Simulation summary

monoclinic SiGe₂N₄ (P2₁/m), (010) facet, film thickness 6.0 Å by SCAN => ionization potential 6.4 eV
monoclinic Na₂CN₂ (C2/m), (010) facet, film thickness 9.9 Å by DFT-LDA => ionization potential 4.6 eV